{"formula": "YNiAl3", "sg": "Pnma, No. 62", "case": "r2SCAN-relaxed structure, b < a < c", "xc": "PBEsol + Boltzmann transport with a constant relaxation time", "remark": "the same calculation in r2SCAN missed its lab check on Hall coefficients for a constant mean free path; a component's sign depends on the scattering that is assumed; so anisotropic that a polycrystal's value can lie far from the mean", "normal Hall coefficient at 295 K (low field along a, negative for n-type conduction) [×10⁻¹⁰ m³/C]": 3.66, "low-field Hall coefficient R0 for H ∥ b at T = 295 K [×10⁻¹⁰ m³/C]": 3.82, "low-field ordinary Hall coefficient RH at 295 K for B ∥ c [×10⁻¹⁰ m³/C]": 1.29, "ordinary RH at 295 K (low-field limit, directional average, negative if electron-like) [×10⁻¹⁰ m³/C]": 2.92}
{"formula": "a shorted capacitor of wurtzite GaN (0001) between Ti-ended TiC(111) electrodes", "case": "8 cation planes thick, rock-salt TiC strained to fit the film, abrupt single-domain model", "xc": "PBEsol with a finer k-mesh on r²SCAN+rVV10 geometries", "remark": "the same calculation in HSE06 missed its lab check; a band edge is near the Fermi level in r2SCAN+rVV10, so carriers may spill into the film; in GaN, electron barriers came out too high and hole barriers too low", "conduction-band offset from the electrode Fermi level (P away from the interface) [eV]": -0.09, "φBn at the interface where P points from the film into the electrode [eV]": 0.69, "Schottky barrier for holes ΦBp (P away from the contact) [eV]": 2.00, "Schottky barrier for holes ΦBp (P toward the contact) [eV]": 1.21}
{"formula": "amorphous MoO3 with 4.1 × 10¹⁴ OH/cm² (model of Mo native oxide)", "case": "reaction [C6H6N]* + MoO2Cl2 → Cl* + [C6H6N]MoO2Cl at a full inhibitor layer of aniline (bound by aniline + OH* → C6H6N* + H2O; 2.7 per nm²), in-plane cell area 1.46 nm²", "xc": "r²SCAN+rVV10", "remark": "not checked against measurements; an unconfirmed saddle; one patch of a glass that a learned potential made", "transition-state energy relative to the separated reactants [eV]": 0.30, "barrier height measured from the adsorbed state [eV]": 1.20}
{"formula": "the gas-phase dissociative electron attachment e⁻ + SiH2(SMe) → SiH2⁻ + SMe", "xc": "CCSD(T)//ωB97X-D3(BJ)", "remark": "not checked against measurements", "thermochemical threshold Eth(0 K) [eV]": 1.62}
{"formula": "the gas-phase reaction Pt(EtCp)Me3 → Pt(EtCp)Me2 + Me", "xc": "a collision-limit estimate on CCSD(T)//PBE0-D3(BJ)", "remark": "not checked against measurements", "upper-bound log10 k(p→∞) at 200 °C, with k in s⁻¹": -5.7, "upper-bound log10 k(p→∞) at 300 °C, with k in s⁻¹": -1.4, "upper-bound log10 k(p→∞) at 400 °C, with k in s⁻¹": 1.6}
{"formula": "the gas-phase ion-pair formation e⁻ + AgMe → Ag⁺ + CH3⁻ + e⁻", "xc": "B2GP-PLYP-D3(BJ)//ωB97X-D3(BJ)", "remark": "not checked against measurements", "thermochemical threshold Eth(0 K) [eV]": 9.39}
{"formula": "wz-AlN with a cation-site Gd concentration of 33.3%", "case": "(0001) film, -3% biaxial strain, one Al32Gd16N48 SQS", "xc": "DFT-PBEsol", "remark": "not checked against measurements", "lattice constant a [Å]": 3.254, "unit-cell edge c [Å]": 5.383}
{"formula": "a-SiO2 (4.1 OH/nm²)", "case": "band of the rock of CH3 bonded to C (the 2nd highest in wavenumber of 3 such; 3 modes per cell) at the reacting site before the step O-H* + O-Hf(NEtMe)3* → (O)2Hf(NEtMe)2* + HNEtMe (earlier: Hf(NEtMe)4 binds at O-H and loses NEtMe as HNEtMe), 1.5 nm² per periodic cell", "xc": "DFT-PBEsol", "remark": "not checked against measurements; one small patch, and a learned potential made the glass", "integrated IR absorption intensity per cell, polarised along the surface normal [km/mol]": 26}
{"formula": "RuO2", "sg": "P42/mnm, No. 136", "case": "H at a vacancy trap on the O sublattice", "xc": "RPBE on rescaled r²SCAN geometries", "remark": "not checked against measurements; run without spin, though r2SCAN would give the crystal moments", "log10 of the vacancy concentration per host atom required to trap 50% of the H at 100 °C": -14.3, "log10 of the vacancy concentration per host atom required to trap 50% of the H at 400 °C": -7.9, "log10 of the vacancy concentration per host atom required to trap 50% of the H at 800 °C": -5.0}
{"formula": "interstitially P-doped Σ3 (111)[1-10] symmetric tilt GB in bcc W", "case": "1 P atom per 0.17 nm² of GB, loaded normal to the GB at 0 K, lateral dimensions fixed, 30-site bicrystal, minimum width 4.5 Å, GB spacing 14 Å, strain relative to the clean bicrystal length, tension positive", "xc": "DFT-PBEsol", "remark": "not fully relaxed", "normal traction at 18% strain [GPa]": 15.9}
{"formula": "a parallel bilayer of WSe2 with its upper layer shifted 5/12 of the cell's long diagonal from AbA AbA stacking", "case": "at -2% biaxial strain, sites lettered from the bottom, anions in capitals, AbA BcB is at 1/3", "xc": "r²SCAN+rVV10", "remark": "not checked against measurements", "energy relative to AbA BcB stacking [meV per unit cell]": 7.48, "interlayer gap Δz between the interfacial atomic planes [Å]": 3.364, "ΔV (top vacuum − bottom vacuum) [mV]": -26.4}
{"formula": "bulk SiGe (F-43m) in which 3.12% of the germanium sites are occupied by phosphorus (impurity density 7.3×10²⁰ cm⁻³)", "case": "ordered alloy, periodically repeated neutral dopants, lattice constants fixed at the undoped r2SCAN values, no SOC", "xc": "HSE06 on r²SCAN geometries", "remark": "this method missed its lab check", "optical mass for the same number of electrons added to the frozen bands of the undoped host [m₀]": 0.361, "unscreened plasma energy Ep for an equal density of conduction electrons in the frozen band structure of the undoped crystal [eV]": 1.67}